We ran DFT-r2SCAN on Ni2RuGa3 (P4/mmm) and found that its nickel 3d density of states at the Fermi energy per eV per nickel atom is 0.40, its ruthenium 4d density of states at the Fermi energy per eV per ruthenium atom is 0.46, its gallium 4s density of states at the Fermi energy per eV per gallium atom is 0.028 and its gallium 4p density of states at the Fermi energy per eV per gallium atom is 0.18.
When Ru5Pt (P-62m) is calculated with DFT-r2SCAN, the ruthenium 4d density of states at the Fermi energy per eV per ruthenium atom is 0.73 and the platinum 5d density of states at the Fermi energy per eV per platinum atom is 0.46.
When Y2PdSn (P21/m) is calculated with DFT-r2SCAN, the yttrium 4d density of states at the Fermi energy per eV per yttrium atom is 0.29, the palladium 4d density of states at the Fermi energy per eV per palladium atom is 0.076, the tin 5s density of states at the Fermi energy per eV per tin atom is 0.006 and the tin 5p density of states at the Fermi energy per eV per tin atom is 0.19.
When Nb4Co4Si7 (I4/mmm) is calculated with DFT-r2SCAN, the niobium 4d density of states at the Fermi energy per eV per niobium atom is 0.82, the cobalt 3d density of states at the Fermi energy per eV per cobalt atom is 0.73 and the silicon 3p density of states at the Fermi energy per eV per silicon atom is 0.12.
When GdPd3 (Pm-3m) is calculated with DFT-r2SCAN, the gadolinium 5d density of states at the Fermi energy per eV per gadolinium atom is 0.34, the gadolinium 4f density of states at the Fermi energy per eV per gadolinium atom is 0.014 and the palladium 4d density of states at the Fermi energy per eV per palladium atom is 0.087.
When Sc3Si5 (Fdd2) is calculated with DFT-r2SCAN, the scandium 3d density of states at the Fermi energy per eV per scandium atom is 0.56 and the silicon 3p density of states at the Fermi energy per eV per silicon atom is 0.15.
When Mg8Pd2Zn (C2/m) is calculated with DFT-r2SCAN, the palladium 4d density of states at the Fermi energy per eV per palladium atom is 0.086 and the zinc 3d density of states at the Fermi energy per eV per zinc atom is 0.004.
We ran DFT-r2SCAN on Y3Mg2Cu3 (P63/mcm) and found that its yttrium 4d density of states at the Fermi energy per eV per yttrium atom is 1.15 and its copper 3d density of states at the Fermi energy per eV per copper atom is 0.062.
When Sc12Cu6In (Im-3) is calculated with DFT-r2SCAN, the scandium 3d density of states at the Fermi energy per eV per scandium atom is 0.51, the copper 3d density of states at the Fermi energy per eV per copper atom is 0.069, the indium 5s density of states at the Fermi energy per eV per indium atom is 0.012 and the indium 5p density of states at the Fermi energy per eV per indium atom is 0.16.
When Ta3Mo2Fe (P4/mmm) is calculated with DFT-r2SCAN, the tantalum 5d density of states at the Fermi energy per eV per tantalum atom is 0.37, the molybdenum 4d density of states at the Fermi energy per eV per molybdenum atom is 0.59 and the iron 3d density of states at the Fermi energy per eV per iron atom is 0.51.
When Sc11Pd4Zn9 (Cmmm) is calculated with DFT-r2SCAN, the scandium 3d density of states at the Fermi energy per eV per scandium atom is 0.95, the palladium 4d density of states at the Fermi energy per eV per palladium atom is 0.11 and the zinc 3d density of states at the Fermi energy per eV per zinc atom is 0.015.
When Zr8Rh (I4/mmm) is calculated with DFT-r2SCAN, the zirconium 4d density of states at the Fermi energy per eV per zirconium atom is 1.30 and the rhodium 4d density of states at the Fermi energy per eV per rhodium atom is 0.37.